Q: What does G0W0@ωB97X-D3(BJ)//ωB97X-D3(BJ) give for gaseous SiH2(NCMe) (name: (acetonitrile)dihydridosilicon) (remark: not checked against measurements)?
A: The binding energy of occupied level 8, counted from the highest, with levels of like energy grouped is 26.1 eV and the binding energy of occupied level 9, counted from the highest, with levels of like energy grouped is 30.3 eV.

Q: What does G0W0@ωB97X-D3(BJ)//ωB97X-D3(BJ) give for gaseous InCl3(NCMe) (name: (acetonitrile)trichloroindium) (remark: not checked against measurements)?
A: The binding energy of occupied level 8, counted from the highest, with levels of like energy grouped is 17.7 eV, the binding energy of occupied level 9, counted from the highest, with levels of like energy grouped is 19.2 eV, the binding energy of occupied level 10, counted from the highest, with levels of like energy grouped is 23.5 eV, the binding energy of occupied level 11, counted from the highest, with levels of like energy grouped is 24.2 eV, the binding energy of occupied level 12, counted from the highest, with levels of like energy grouped is 25.3 eV and the binding energy of occupied level 13, counted from the highest, with levels of like energy grouped is 25.6 eV.